First-principles data

crystal; symmetry; case; functional; remark; result
Ba2In7Al; P-4m2; V_Ba⁰ defect, supercell of 30 atoms; LDA; -; density of states within about 0.4 eV of the Fermi energy 0.337 states/eV per atom
NaRhSe2; R-3m; (11-20) surface, 7.6 Å film; r2SCAN; -; ionization potential (IP) 4.48 eV
Cd3Hg2S3Se2; C2; (100) slab, film thickness 18.8 Å; r2SCAN+rVV10; -; specific surface energy 0.66 J/m²
ScTiO; P4/nmm; Sn_Ti defect, 1 of 8 replaced; HSE12+SOC; -; density of states within about 0.4 eV of the Fermi energy 0.318 states/eV per atom
ScHfIrCu; F-43m; -; SevenNet-0 (machine-learned potential); without LO-TO splitting; highest-frequency Γ mode without LO–TO splitting 163 cm-1
Y5PdCu4; P4/mmm; -; HSE06; -; density of states within about 0.2 eV of the Fermi energy 0.508 states/eV per atom
Bi2CN17; P1; distant pair; LDA; -; "net spin magnetisation per cell 2 μ_B; largest local spin magnetic moment μ_spin 0.305 μ_B"
Y5PtZn4; P4/mmm; -; PET-OMat-S (machine-learned potential); -; "isotropic shear modulus μ (Hill approximation) 34.00 GPa; VRH Young's modulus 86.66 GPa; elastic tensor component C11 103.5 GPa; elastic tensor component C12 47.70 GPa; elastic tensor component C13 44.34 GPa; elastic tensor component C33 97.21 GPa"
TiW2MoAl12; Pmm2; O_i⁰ defect, supercell of 32 atoms; PBEsol; -; density of states within about 0.4 eV of the Fermi energy 0.350 states/eV per atom
BaSbAs; P3m1; (11-20) slab, film thickness 7.2 Å; r2SCAN; -; density of states within about 0.2 eV of the Fermi energy 0.427 states/eV per atom
Sc8Se3S4; C2/m; Se_i⁰ defect, supercell of 30 atoms; r2SCAN+SOC; -; density of states within about 0.4 eV of the Fermi energy 0.493 states/eV per atom
ScNi2Al3; P6_3/mmc; Au_Ni defect, 1 of 16 replaced; PBEsol; doubtful; substitution energy 0.44 eV
ScMnSi; Pnma; -; r2SCAN; -; cell volume per atom 16.7 Å³/atom
Ti2Pt; I4/mmm; -; r2SCAN; -; density of states within about 0.4 eV of the Fermi energy 0.643 states/eV per atom
Ta2Co; I4/mcm; Sn substituting for Co, 1 in 8; PBEsol; -; substitution energy 1.73 eV
ScCrS3; R-3; Lu substituting for Sc, 1 in 6; r2SCAN; -; "net spin magnetisation per cell 18 μ_B; largest local spin magnetic moment μ_spin 2.881 μ_B"
MgZnBi; -; 2D sheet; PBEsol+SOC; -; work function Φ 3.96 eV
Na2MgSnSe4; I-4; (100) slab, film thickness 6.9 Å; HISS; -; calculated E_g (direct) 3.145 eV
LiLuF4; I41/a; -; WC; -; enthalpy of formation -3.84 eV/atom
Hf2AgZn2; P4/mbm; -; HSE06; -; density of states within about 0.2 eV of the Fermi energy 0.454 states/eV per atom
TiFe4In; F-43m; Sc_Ti defect, 1 of 4 replaced; r2SCAN; doubtful; "a-axis lattice constant 6.957 Å; ⟨d_NN⟩ (dopant site, 16-fold coordination) 2.934 Å; change in cell volume per atom 1.938 %"
Ti3GaC; P4/mbm; -; MACE-MPA-0 (machine-learned potential); -; cell volume per atom 14.1 Å³/atom
Sn6SiO8; F-43m; Fe substituting for Si, 1 in 4; PBEsol; doubtful: the moment doesn't fit the electron count, so bands are partly filled on this k-mesh; "calculated widest DOS gap near the Fermi level E_F 0.827 eV; calculated occupied-unoccupied gap 0.000 eV"
Ta3Re3S11Cl; P-1; distant pair; HSE06+D3(BJ); -; density of states within about 0.4 eV of the Fermi energy 0.149 states/eV per atom